compound; space group; method; shear modulus [GPa]; modulus of elasticity [GPa]
Pt4CuAl3; No. 65; DFT-PBE; 75; 198
Cs2NaSbF6; No. 129; r2SCAN+rVV10; 10; 26